First-principles data

According to r2SCAN+rVV10, NaCaBeCl5 (sodium calcium beryllium chloride) (C2/c) has a distance between the nearest beryllium and chlorine atoms of 2.03 Å, a distance between the nearest calcium and chlorine atoms of 2.63 Å and a distance between the nearest sodium and chlorine atoms of 2.68 Å. At the r2SCAN meta-GGA level, Ti3CPN (P-3m1) shows a cell volume per atom of 11.5 Å³/atom. At the r2SCAN meta-GGA level, the Mg-Zr compound MgZr3 (Pmmn) shows a Zr 4d PDOS per atom integrated over occupied states of 3.3 and a band center ε_4d − EF of occupied Zr states of -1.15 eV. At the r2SCAN meta-GGA level, LaYC3 (lanthanum yttrium carbide) (I2_13) shows an interband imaginary permittivity ε″ at 3 eV of 4.6 and an interband imaginary permittivity ε″ at 5 eV of 6.4.